Calculated properties

ωB97M-V//ωB97X-D3(BJ) predicts that gaseous Zr(NMe2)3(O2CH) (name: tris(dimethylamido)(formato)zirconium) (remark: not checked against measurements; the ion is at best metastable) has an adiabatic electron affinity of -0.16 eV and a vertical electron detachment energy of the anion of 0.29 eV.
r²SCAN-D4//ωB97X-D3(BJ) gives gaseous Ni(CO)3 (name: tricarbonylnickel) an adiabatic electron affinity of 1.48 eV.
PBE0-D3(BJ)//ωB97X-D3(BJ) gives gaseous VO (name: vanadium monoxide) an adiabatic electron affinity of 0.93 eV.